Computed values

Within the study of adsorption in HSE06 (starting from r2SCAN's structures), the (001) surface of TaAg6Al2 (P4/nmm) is found to have an O adsorption energy (HSE06) of 1.49 eV. Within the study of adsorption in HSE06 (starting from r2SCAN's structures), the (110) surface of chalcopyrite BeSiAs2 (I-42d) is found to have an O adsorption energy (HSE06) of 0.07 eV, a S adsorption energy (HSE06) of -0.18 eV and an E_ads(O) − E_ads(S) (HSE06) of 0.24 eV. The (11-20) surface of Al4Zn (R-3m) was studied in the study of adsorption in HSE06 (starting from r2SCAN's structures), where its O adsorption energy (HSE06) equals -1.36 eV. Within the study of adsorption in HSE06 (starting from r2SCAN's structures), the (021) surface of Al4W (Cm) is found to have an O adsorption energy (HSE06) of -2.07 eV. Within the study of adsorption in HSE06 (starting from r2SCAN's structures), the (0001) surface of Cd4V3C2 (R-3m) is found to have an O adsorption energy (HSE06) of 1.81 eV. Within the study of adsorption in HSE06 (starting from r2SCAN's structures), the (0001) surface of Cd2V2C (P-3m1) (slab: large) is found to have an O adsorption energy (HSE06) of 1.83 eV. Within the study of adsorption in HSE06 (starting from r2SCAN's structures), the (11-1) surface of Ni4B3 (C2/c) is found to have an O adsorption energy (HSE06) of -0.33 eV, a N adsorption energy (HSE06) of -0.70 eV and an E_ads(N) − E_ads(O) (HSE06) of -0.37 eV. Within the study of adsorption in HSE06 (starting from r2SCAN's structures), the (0001) surface of Ti3Au3C2 (P63/mmc) (remark: on one of two sides that nearly tie) is found to have an O adsorption energy (HSE06) of 3.02 eV. The (10-1) surface of Ca2SbN3 (C2/m) was studied in the study of adsorption in HSE06 (starting from r2SCAN+rVV10's structures), where its O adsorption energy (HSE06) equals 0.78 eV, its S adsorption energy (HSE06) equals -0.96 eV and its E_ads(O) − E_ads(S) (HSE06) equals 1.74 eV. Within the study of adsorption in HSE06 (starting from r2SCAN's structures), the (001) surface of GaSc2Te (P2_1/m) is found to have an O adsorption energy (HSE06) of -2.23 eV. The (001) surface of Au3Y (Pmmn) was studied in the study of adsorption in HSE06 (starting from r2SCAN's structures), where its O adsorption energy (HSE06) equals 0.87 eV. The (102) surface of HgCd2ZnSe4 (I-42m) was studied in the study of adsorption in HSE06 (starting from r2SCAN's structures), where its O adsorption energy (HSE06) equals 2.41 eV, its S adsorption energy (HSE06) equals 0.95 eV and its E_ads(O) − E_ads(S) (HSE06) equals 1.46 eV. The (100) surface of Sc5Si2Sb2 (Cmce) was studied in the study of adsorption in HSE06 (starting from r2SCAN's structures), where its O adsorption energy (HSE06) equals -2.21 eV. Within the study of adsorption in HSE06 (starting from r2SCAN's structures), the (001) surface of ScSiSb (P4/nmm) is found to have an O adsorption energy (HSE06) of -1.00 eV. Within the study of adsorption in HSE06 (starting from r2SCAN's structures), the (001) surface of Ga6La (I4/mmm) is found to have an O adsorption energy (HSE06) of 0.04 eV. The (010) surface of Ag2CdSnSe2S2 (Pc) was studied in the study of adsorption in HSE06 (starting from r2SCAN+rVV10's structures), where its O adsorption energy (HSE06) equals 2.53 eV, its S adsorption energy (HSE06) equals 1.02 eV and its E_ads(O) − E_ads(S) (HSE06) equals 1.51 eV. The (10-14) surface of VTiC2 (R-3m) was studied in the study of adsorption in HSE06 (starting from r2SCAN's structures), where its O adsorption energy (HSE06) equals 0.43 eV. The (100) surface of kesterite silver zinc tin sulfide was studied in the study of adsorption in HSE06 (starting from r2SCAN+rVV10's structures), where its O adsorption energy (HSE06) equals 1.95 eV, its S adsorption energy (HSE06) equals 0.16 eV and its E_ads(O) − E_ads(S) (HSE06) equals 1.79 eV. Within the study of adsorption in HSE06 (starting from r2SCAN's structures), the (101) surface of Au3AgCu4 (I4/mmm) is found to have an O adsorption energy (HSE06) of 1.77 eV.